{"compound": "the reaction BC* → B* + C* on Mo(321)", "method": "harmonic transition-state theory on optB88-vdW//rev-vdW-DF2", "remark": "the same calculation in rev-vdW-DF2 missed its lab check on barriers; only an estimate, as no saddle converged", "200 °C forward rate constant, log10(k/s⁻¹)": 3.4, "300 °C forward rate constant, log10(k/s⁻¹)": 5.1, "400 °C forward rate constant, log10(k/s⁻¹)": 6.3, "lg(k_rev/s⁻¹) at 300 °C, site-normalised, unit coverages": 9.5}
{"compound": "Ru(CH2CHCH2)* → Ru(CH2CHCH)* + H* on Ru(0001)", "method": "harmonic transition-state theory on RPBE//rev-vdW-DF2", "200 °C forward rate constant, log10(k/s⁻¹)": 4.5, "300 °C forward rate constant, log10(k/s⁻¹)": 5.8, "400 °C forward rate constant, log10(k/s⁻¹)": 6.7, "lg(k_rev/s⁻¹) at 300 °C, site-normalised, unit coverages": 7.7}
{"compound": "CH3CH2CH2CH* → CH3CH2CH2C* + H* on Rh(211)", "method": "harmonic transition-state theory on r2SCAN+rVV10//rev-vdW-DF2", "remark": "the same calculation in rev-vdW-DF2 missed its lab check on barriers; the slab's lower magnetic state isn't used", "200 °C forward rate constant, log10(k/s⁻¹)": 11.8, "300 °C forward rate constant, log10(k/s⁻¹)": 11.9, "400 °C forward rate constant, log10(k/s⁻¹)": 12.0, "lg(k_rev/s⁻¹) at 300 °C, site-normalised, unit coverages": 4.4}
{"compound": "SiClCH3(a) → CH3(a) + SiCl(a) on the iridium (111) surface", "method": "harmonic transition-state theory on RPBE//rev-vdW-DF2", "200 °C forward rate constant, log10(k/s⁻¹)": 5.7, "300 °C forward rate constant, log10(k/s⁻¹)": 6.9, "400 °C forward rate constant, log10(k/s⁻¹)": 7.7, "lg(k_rev/s⁻¹) at 300 °C, site-normalised, unit coverages": 5.8}